DFT results

When an H atom (neighbours In at 1.77 Å (which has 4 O), In at 2.44 Å (5 O); nearest O at 2.47 and 2.50 Å) at an O vacancy holding one H (charge -1; as H on metal; the missing O was bonded to 1 In, 1 Ga and 2 Zn; nearest metals Ga at 1.7 Å, Zn at 1.9 Å, In at 2.4 Å, Zn at 2.5 Å and Ga at 3.5 Å) in a-InGaZnO4 (cooling rate 3 K/ps) is calculated with HSE06 on r2SCAN geometries (remark: such values missed their lab check, which had only other elements; a learned potential made the glass; it may ionize in a larger cell; metals trap two of the electrons, and in HSE06 such forms are almost never as stable as charge +1), the ²H quadrupole coupling constant C_Q is 0.058 MHz and the η_Q is 0.06.